DFT results

* Si(111) surface covered with adsorbed chlorine, reaction GeH4(g) + Cl* → H* + GeH3Cl(g) (exchange with a surface group; the two bonds swap partners) at a surface Si atom, 1.15 nm² cell: r²SCAN+rVV10 d(H–Si) at the TS (bond formed) 1.68 Å, d(Ge–Cl) at the TS (bond formed) 2.50 Å, TS bond length of the H–Ge bond that is cleaved 1.97 Å, TS bond length of the Si–Cl bond that is cleaved 2.23 Å, lower bound on ν‡ (imaginary mode, absolute value) 407 cm^-1
* otherwise clean Si(001)-2×1, with one Ge atom just under the site, reaction SiH2* → SiH* + H* (decomposition of an adsorbed fragment; the group's H moves to a surface Si atom that is two bonds from its site) bridging the two atoms of one dimer (Si and Si), 2.36 nm² cell: r²SCAN+rVV10 d(H–Si) at the TS (bond formed) 1.66 Å, TS bond length of the Si–H bond that is cleaved 2.05 Å, lower bound on ν‡ (imaginary mode, absolute value) 827 cm^-1
* SiOCH, modeled as methylated amorphous SiO2 with 2.8 Si-CH3 and 1.4 OH per nm², reaction O-H* + Si2H6 → O-SiH3* + SiH4, 1.45 nm² cell: r²SCAN+rVV10 (remark: one patch of a glass that a learned potential made; the slab may have a lower form) dTS(H–Si) of the bond formed in the reaction 2.09 Å, dTS(Si–O) of the bond formed in the reaction 1.85 Å, dTS(O–H) of the bond cleaved in the reaction 1.06 Å, transition-state distance of the cleaved Si-Si bond 2.68 Å, lower limit on the imaginary-mode wavenumber at the TS 587 cm^-1
* amorphous Si2N2O substrate exposing 1.7 NH2, 3.4 OH and 3.4 NH sites per square nanometer, reaction N-H* + Si2H6 → N-SiH3* + SiH4, 1.18 nm² cell: r²SCAN+rVV10 (remark: one patch of a glass that a learned potential made; the slab has a lower form) dTS(H–Si) of the bond formed in the reaction 2.57 Å, dTS(Si–N) of the bond formed in the reaction 1.86 Å, dTS(N–H) of the bond cleaved in the reaction 1.04 Å, transition-state distance of the cleaved Si-Si bond 3.01 Å, lower limit on the imaginary-mode wavenumber at the TS 154 cm^-1
* otherwise adsorbate-free Si(001) 2×1 surface with one P atom in the subsurface directly under the adsorption site, reaction GeH3* → GeH2* + H* (decomposition of an adsorbed fragment; the group's H moves to a surface Si atom that is three or more bonds from its site, and its Ge atom bonds to a surface Si atom that is two bonds from its site) at the two atoms of one dimer (Si-GeH3 and Si-H), 2.36 nm² cell: r²SCAN+rVV10 (remark: a bare dimer is flat rather than buckled in some state; its electronic state is in doubt) d(H–Si) at the TS (bond formed) 1.69 Å, d(Ge–Si) at the TS (bond formed) 4.22 Å, TS bond length of the Ge–H bond that is cleaved 1.93 Å, lower bound on ν‡ (imaginary mode, absolute value) 769 cm^-1
* stepped 4H-SiC(000-1) surface with bilayer steps, H-terminated except at the reaction site, reaction CH3* → CH2* + H* (decomposition of an adsorbed fragment; the group's H moves to a surface Si atom that is two bonds from its site) at two neighbouring atoms of a step's edge (Si-CH3 and bare Si), 2.62 nm² cell: r²SCAN+rVV10 d(H–Si) at the TS (bond formed) 1.71 Å, TS bond length of the C–H bond that is cleaved 1.64 Å, lower bound on ν‡ (imaginary mode, absolute value) 1511 cm^-1
* NH2/NH-terminated β-Si3N4(0001) (6.0 NH2 nm⁻², 6.0 NH nm⁻²), reaction N-H* + Si2H6 → N-SiH3* + SiH4 (first ligand exchange), 1.50 nm² cell: r²SCAN+rVV10 d(H–Si) at the TS (bond formed) 2.39 Å, d(Si–N) at the TS (bond formed) 1.82 Å, TS bond length of the N–H bond that is cleaved 1.07 Å, d(Si–Si) at the TS (bond cleaved) 3.05 Å, lower bound on ν‡ (imaginary mode, absolute value) 142 cm^-1